Simulation summary

compound	symmetry	functional	volume [Å³ per atom]
Ca3AgCoFe3O12	R3	r²SCAN	10.3
Cu2Ni2O5	P3m1	r2SCAN+U	10.0